DFT results

Q: What does r2SCAN+rVV10 give for the reaction nPrCOOH → C4H7O2* + H* (by O-H scission, opening one of the surface's Si-O bonds; nPrCOOH = butanoic acid) on methylated amorphous SiO2 (a model of SiOCH), with 2.8 Si-CH3 and 1.4 OH per nm² (1.45 nm² cell) (remark: one patch of a glass that a learned potential made; the slab may have a lower form)?
A: The Bader net atomic charge of the reacting Si at the saddle point is 3.35 e and the Bader net atomic charge of the reacting H at the saddle point is 0.65 e.